At the DFT-r2SCAN level, Ge (110) covered by Cu shows an interfacial energy of 0.967 J m-2.
At the DFT-r2SCAN level, GaAs (110) covered by Ga shows an interfacial energy of 0.668 J m-2.
At the DFT-r2SCAN level, InP (110) covered by PtSi shows an interfacial energy of 0.792 J m-2.
According to DFT-r2SCAN, NiSi2 on Ge(001) has an interfacial energy of 0.885 J m-2.
According to DFT-r2SCAN, ZnSe (110) covered by PtSi has an interfacial energy of 1.10 J m-2.
At the DFT-r2SCAN level, InAs (001) covered by Ag shows an interfacial energy of 0.715 J m-2.
According to DFT-r2SCAN, ZnTe (001) covered by Au has an interfacial energy of 0.669 J m-2.
At the DFT-r2SCAN level, BeTe (001) covered by Dy shows an interfacial energy of -1.38 J m-2.